Calculated properties

Q: What does r2SCAN + a Boltzmann size-effect model give for zirconium cobalt silicide (ZrCo$_2$Si$_2$) (I4/mmm, #139) ((111) top surface, current in that plane and perpendicular to [1-10], single crystal with fully diffuse surfaces) (remark: not checked against measurements; its bulk resistivity comes from a calculation that missed its lab check)?
A: The square-wire resistivity at 295 K (5 nm wide) is 23.4 μΩ cm, the square-wire resistivity at 295 K (10 nm wide) is 15.6 μΩ cm and the square-wire resistivity at 295 K (20 nm wide) is 11.7 μΩ cm.

Task: estimate the rev-vdW-DF2 result for CO adlayer on Si-terminated CoSi$_2$(111) (1.12 nm² cell) (remark: not checked against measurements).
Answer: mean adsorption energy per adsorbate (negative if bound) (0.9 per nm²) -1.53 eV, mean adsorption energy per adsorbate (negative if bound) (3.6 per nm²) -1.34 eV, mean adsorption energy per adsorbate (negative if bound) (5.4 per nm²) -1.18 eV, mean adsorption energy per adsorbate (negative if bound) (8.1 per nm²) -0.94 eV, mean adsorption energy per adsorbate (negative if bound) (9.9 per nm²) -0.84 eV and mean adsorption energy per adsorbate (negative if bound) (11.7 per nm²) -0.77 eV

Q: What does ωB97M-V/C-PCM//B3LYP-D4 give for the aqueous cleavage of the Si-N bond of Si(OH)3-NHSiH3 (a cluster model of silicon nitride) by acetic acid (3 further explicit waters, etchant at 1 mol/L, associative path) (remark: this method missed its lab check; ωB97M-V's Si-N barriers are far below those from measured etch rates)?
A: The Gibbs energy barrier at 25 °C (largest rise from the reactants or any minimum reached first) is 55.4 kJ/mol and the log10 of the Eyring rate per bond in s⁻¹ (25 °C, 1 mol/L of etchant) is 3.1.

Task: estimate the optB88-vdW//rev-vdW-DF2 result for BH$_3$ adsorbed on Rh(111) with an B precoverage of 23.8 nm⁻² (1.01 nm² cell) (remark: the same calculation in rev-vdW-DF2 missed its lab check on clean surfaces; the surface itself rearranges; the layer rearranges into a lower form than its reference; an adsorbed state may be short-lived; the layer has a lower arrangement that the search missed).
Answer: adsorption energy (negative if bound) -2.04 eV and change in adsorption energy from the clean surface (positive if weaker) 0.40 eV

Q: What does GGA-PBEsol give for the tetragonal polymorph of ZrO$_2$ (P42/nmc) with cerium replacing 18.8% of the host cations (stress-free, one quasi-random Zr26Ce6O64 cell) (remark: the same calculation in r2SCAN+rVV10 missed its lab check)?
A: The energy relative to the polar Pca21 phase is -10.8 meV per formula unit.

Task: estimate the ωB97X-D3(BJ) result for gaseous AgS (name: silver monosulfide).
Answer: zero-point energy 0.021 eV and harmonic wavenumber 340 cm-1

Q: What does r2SCAN + T-matrix give for substitutional Zr in diamond cubic silicon (neutral, Zr relaxed off the site) (remark: not checked against measurements)?
A: The resonant phonon-scattering frequency is 2.4 THz.

Task: estimate the scalar-relativistic r2SCAN result for an isolated pair of neutral Al and Te atoms (lowest electronic state found, the interaction energy over the bare nuclei's repulsion) (remark: not checked against measurements).
Answer: screening function (0.5 Å apart) 0.0656, screening function (0.6 Å apart) 0.0465, screening function (0.7 Å apart) 0.0335, screening function (0.8 Å apart) 0.0235, screening function (0.9 Å apart) 0.0164 and screening function (1 Å apart) 0.0117

Q: What does RPBE give for the Σ33 [11$\bar{2}$](714) symmetrical tilt grain boundary in face-centered cubic aluminum (remark: not checked against measurements)?
A: The work of separation is 1.35 J/m².

Task: estimate the r2SCAN meta-GGA result for shear displacement of 1/2[1$\bar{1}$0] across the (111) slip plane in carbon (Fd$\bar{3}$m, #227) (in the shuffle set, under 3% compressive strain along the plane's normal, counting the work against that constant stress).
Answer: slip vector length 2.517 Å

Q: What does transition-state theory on rev-vdW-DF2//r2SCAN+rVV10 give for the reaction phenol → C6H5O* + H* (by C-H scission) on clean Mo(110) (1.12 nm² cell, gas at 10 Pa) (remark: this method missed its lab check on sticking probabilities; assumes that the H is carried off; with estimated vibrations)?
A: The log10 of the net rate per site in s⁻¹, ignoring competing reactions (150 °C) is 3.9, the log10 of the net rate per site in s⁻¹, ignoring competing reactions (250 °C) is 4.4, the log10 of the net rate per site in s⁻¹, ignoring competing reactions (350 °C) is 4.3 and the log10 of the net rate per site in s⁻¹, ignoring competing reactions (450 °C) is 4.3.

Q: What does HSE06 on r2SCAN geometries give for an O atom (bonded to 1 In and 2 Zn; 3.13 Å from the defect) at interstitial H (charge +1; as a hydroxyl; nearest metals In at 2.5 Å, Zn at 2.7 Å, In at 2.8 Å, Ga at 2.9 Å and In at 3.1 Å) in amorphous oxide with a metal composition of In:Ga:Zn = 2:1:2 (remark: such values missed their lab check; a learned potential made the glass)?
A: The quadrupole coupling C_Q of ¹⁷O is 4.41 MHz.

Q: What does DFT-LDA give for bilayer α-In$_2$Se$_3$ (tetrahedral sides facing each other) sliding from AcBbA BcCaB to AcBbA CaAbC stacking (at +2% biaxial strain, sites lettered from the bottom, anions in capitals) (remark: not checked against measurements; a layer's own planes slip at some shifts, so it may keep its form only by symmetry; a change to the β form may be easier than sliding)?
A: The sliding barrier is 25.73 meV per unit cell and the sliding barrier per area is 1.801 meV/Å².

Task: estimate the r2SCAN+rVV10 result for antipolar orthorhombic (Pbca) Hf$_{0.5}$Zr$_{0.5}$O$_2$ co-doped with 6.25 cat.% Lu and 6.25 cat.% Ta (stress-free, one quasi-random Hf14Zr14Lu2Ta2O64 cell) (remark: not checked against measurements).
Answer: energy relative to the polar Pca21 phase -17.0 meV per formula unit

Q: What does HSE06 on r2SCAN+rVV10 geometries give for a stack of α-In2Se3-type Ga2Se3 (fourfold side up), α-In2Se3-type Ga2Se3 (fourfold side down) and α-In2Se3-type Ga2Se3 (fourfold side down) (bottom to top) in AcBbA BcCaB CaAbC stacking (sites lettered from the bottom, anions in capitals) (remark: not checked against measurements)?
A: The mean electrostatic potential at layer 2's atoms minus layer 1's (from the bottom) is -6.9 mV and the mean electrostatic potential at layer 3's atoms minus layer 2's (from the bottom) is -1283.8 mV.

Q: What does HSE06 on r2SCAN geometries give for an O atom (bonded to 1 In, 1 Ga and 1 Zn at 1.82 to 2.13 Å) in amorphous InGaZnO$_4$ with a low mass density of 4.75 g cm⁻³ (defect-free, quenched sample 4) (remark: such values missed their lab check; a learned potential made the glass)?
A: The quadrupole coupling C_Q of ¹⁷O is 5.60 MHz.